Crystal & System & Functional & Remark & Result \\
\hline
BPSG with an atomic ratio B:P:Si = 3:2:14 (modeled as Si28B6P4O75) & reaction P-O + H2O → P-OH + H-O of one molecule with one P-O bond, at one 1.56 Å bond picked as typical, with the attacked P bonded to 4 O, and the leaving O to 1 P and 1 Si at an angle of 151° to the bond & r²SCAN+rVV10 & this method missed its lab check on reaction energies; the glass is a bond-switching model & reaction energy (from the free gas and the empty glass, negative if favourable) -0.57 eV \\
the reaction MoF* + H* → Mo* + HF* on Si-terminated Mo5Si3(110) & - & r²SCAN+rVV10//rev-vdW-DF2 & this method puts whole depositions too far uphill & reaction energy (each species adsorbed separately) 2.49 eV \\
amorphous Al2O3 with 7.2 OH per nm² & reaction [C4H9O3P]H* + Hf(NMe2)4 → [C4H9O3P]Hf(NMe2)3* + HNMe2 (Hf(NMe2)4 = tetrakis(dimethylamido)hafnium) at a full inhibitor layer of butylphosphonic acid (bound by BuPO3H2 + OH* → PC4H10O3* + H2O; 5.4 per nm²), less one molecule per cell,, 1.11 nm² cell & ωB97M-V//r²SCAN+rVV10 & not checked against measurements; one patch of a glass that a learned potential made; the reference layer relaxed to a lower form; the slab has a lower form & reaction energy (from the separated reactants to the adsorbed products) -2.47 eV; reaction energy (from the separated reactants to the separated products) -2.11 eV \\
C2H2* → CHC* + H* on Si-precovered Ni/Si-terminated NiSi(111) (13.0 Si/nm²) & 1.16 nm² cell & rev-vdW-DF2 & not checked against measurements & reaction energy (each species adsorbed separately) 0.57 eV \\
reaction Rh(EtCp)(CO)2* + O* → Rh(EtCp)(CO)* + CO2* on Rh(111) & - & r²SCAN+rVV10//rev-vdW-DF2 & this method puts whole depositions too far uphill; the slab's lower magnetic state isn't used & reaction energy (each species adsorbed separately) 0.55 eV \\
CHCHCCHCHC* dissociation into CCHCHC* and C2H2* on Co(0001) & - & r²SCAN+rVV10//rev-vdW-DF2 & not checked against measurements; its magnetic state may differ from rev-vdW-DF2's & reaction energy (each species adsorbed separately) -0.18 eV \\
the reaction Al(C2H5)2(EtCp)* → Al(C2H5)2* + (EtCp)* on Al-terminated RuAl(100) & - & rev-vdW-DF2 & this method puts whole depositions too far uphill & reaction energy (each species adsorbed separately) 0.08 eV \\
NH2/OH/NH-terminated amorphous Si2N2O (1.7, 3.4 and 3.4 groups/nm², respectively) & reaction NH2* + aniline → NHPh* + NH3, 1.18 nm² cell & optB88-vdW//r²SCAN+rVV10 & not checked against measurements; its edge-sharing tetrahedra may be unusually reactive; one patch of a glass that a learned potential made; the slab has a lower form & reaction energy (from the separated reactants to the adsorbed products) -0.72 eV; reaction energy (from the separated reactants to the separated products) -0.29 eV; desorption energy of the gaseous product 0.43 eV \\